Computed values

When Y4Pt6ZnPdCd4 (Cm) is calculated with DFT (r2SCAN), the mean separation ⟨d⟩ between palladium and its 11 closest neighbors is 2.932 Å and the mean separation ⟨d⟩ between zinc and its 11 closest neighbors is 2.931 Å.

We ran hybrid DFT (HSE06) on a neutral phosphorus antisite on the arsenic site ($\mathrm{P_{As}}$) (site 4 of 5) in In$_3$Al$_4$P$_2$As$_5$ (Cm, No. 8) (42-atom supercell) and found that its theoretical maximum bandgap in the neighbourhood of the Fermi energy is 2.014 eV and its theoretical HOMO-LUMO energy gap ΔE$_{HL}$ is 2.014 eV.

When the (0 0 1) surface of Ba$_5$Bi$_2$O$_2$ (C2/m, No. 12) (15.5 Å thick) is calculated with DFT-LDA, the E$_{vac}$ − E$_{VBM}$ is 1.95 eV.

When a substitutional tantalum impurity at the zirconium site ($\mathrm{Ta_{Zr}}$) in ZrTi$_4$Co (P4/mmm, No. 123) (substitution level 1/4) is calculated with DFT (PBEsol), the substitution energy is 0.31 eV.

When a substitutional bismuth impurity at the sulfur site ($\mathrm{Bi_{S}}$) (next to 6 Pb) in Pb$_3$Sn$_2$S$_2$Se$_3$ (R3m, No. 160) (substitution level 1/8) is calculated with hybrid DFT (HSE06) (remark: doubtful), the substitution energy is 2.24 eV.

We ran DFT (PBEsol) on the (100) surface of CsSrBi (P4/nmm) (11.4 Å film) and found that its conduction band minimum below the vacuum level is 2.29 eV.

We ran rMS-RPBEl on a neutral silver-site vacancy ($\mathrm{V_{Ag}}$) in AgGaAl$_5$ (P4/mmm, No. 123) (28-atom supercell, elemental reference states) and found that its E$_{form}$ is 1.02 eV.

We ran DFT (PBEsol) on Ba$_3$TaNbTiO$_9$ (P3m1, No. 156) and found that its volume per atom is 13.2 Å³/atom.

We ran hybrid DFT (HSE06) on Te (Pm$\bar{3}$m, No. 221) and found that its mean density of states in a window of roughly ±0.4 eV centred on E$_F$ is 0.507 states/eV per atom.

We ran PET-MAD-S 1.6 (machine-learned potential) on the (0001) surface of Ca$_4$Zn$_2$Al (R$\bar{3}$m, No. 166) (8.4 Å thick) and found that its surface energy γ is 0.49 J/m^2.

When a substitutional aluminum impurity at the hafnium site ($\mathrm{Al_{Hf}}$) in 1T-HfTe$_2$ (substitution level 1/9) is calculated with SevenNet-l3i5 (machine-learned potential) (remark: doubtful: it includes the strain energy of another functional's geometry), the substitution energy is 1.47 eV.

We ran DFT (r2SCAN) on In$_2$AsSb (Pmc2$_1$, No. 26) and found that its formation enthalpy is -0.30 eV atom⁻¹.